Simulation summary

With r2SCAN, on the structure from r2SCAN+rVV10, of the electrons alone, at long wavelengths, we obtain for cubic germanium telluride (P213) a r2SCAN refractive index of 6.272 and a r²SCAN-calculated refractive index anisotropy Δn of 0.000. Experimentally, GeTe (distorted rock-salt, R3m) has a refractive index of 6 (electronic part, low-frequency (long-wavelength) limit).